{"compound": "clean (0001) facet of α-phase Al₂O₃", "system": "ordered monolayer of the carboxylic acid C13H26O2 (R-COOH → RCOO* + H*, R = dodecyl, H* on a surface anion), 3.41 molecules per nm², 2 per cell", "method": "rev-vdW-DF2", "remark": "this kind of calculation missed its lab check; such changes were mostly too negative", "vacuum level shift ΔE_vac on coating, excluding band bending [eV]": -0.81}
{"compound": "the reaction Ru(dmpd)2* → Ru(CH3C(CH)CHC(CH2)CH3)(dmpd)* + H* on Ru(0001) precovered with 3.8 NH per nm²", "system": "1.59 nm² cell, dmpd: 2,4-dimethylpentadienyl", "method": "optB88-vdW//rev-vdW-DF2", "remark": "the same calculation in rev-vdW-DF2 missed its lab check on clean surfaces' barriers; the barrier may be too low, as DFT didn't follow the whole path", "activation barrier relative to the adsorbed reactant [eV]": 0.41}
{"compound": "low-density a-InGaZnO₄ model with ρ = 4.75 g·cm⁻³", "system": "Zn atom (bonded to 4 O; 2.70 Å from the defect) at interstitial H (charge +1; as a hydroxyl; nearest metals Ga at 2.4 Å, Zn at 2.5 Å, Zn at 2.7 Å, Zn at 2.7 Å and Zn at 3.2 Å)", "method": "r²SCAN", "remark": "such values missed their lab check; a learned potential made the glass", "⁶⁷Zn NQCC (C_Q) [MHz]": 28.4, "electric-field-gradient (EFG) asymmetry η": 0.46}
{"compound": "O at the Σ9 (111)/(-1-15)[1-10] asymmetric tilt grain boundary in fcc Cu", "system": "interstitial, 3.01 solute atoms per nm²", "method": "PBEsol + Landauer transport", "remark": "the same calculation in r2SCAN missed its lab check on pure metals' clean boundaries; a lower structure may exist; may not be converged", "ΔRA relative to the clean boundary [fΩ m²]": 0.357, "area-specific resistance [fΩ m²]": 0.501, "⟨R⟩ for electrons impinging from the (111) grain [%]": 35.5, "⟨R⟩ for electrons impinging from the (1̄1̄5) grain [%]": 36.5, "ballistic Landauer conductance per unit area [×10¹⁵ S/m²]": 0.7189}